Q: What does PBEsol give for Sn substituting for Bi in CsKPb2Bi2 (space group Cm) (1 in 12) (remark: doubtful: this method may have relaxed the cell to another structure than the given one)?
A: The substitution energy is 0.26 eV.

Q: What does BEEF-vdW give for antimony incorporated on the tin sublattice (Sb_Sn) in SrCaNi4Sn2 (space group P-6m2, No. 187) (substituted fraction x = 1/8) (remark: doubtful: it includes the strain energy of another functional's geometry)?
A: The substitution energy is -0.40 eV.